Simulation summary

PBEsol run on CuBiO₂ [P2₁/m] (remark: without LO-TO splitting) finished: highest zone-center phonon frequency = 634 cm-1
r²SCAN run on BaCuPb₂ [Cmcm] (remark: without LO-TO splitting) finished: highest zone-center phonon frequency = 149 cm-1
HSE06+D3 run on butter of arsenic [R3̄], external pressure of 2 GPa (remark: without LO-TO splitting) finished: highest zone-center phonon frequency = 408 cm-1
PBEsol run on Sn₃Zn₃Se₅Te [P3m1] (remark: without LO-TO splitting) finished: highest zone-center phonon frequency = 214 cm-1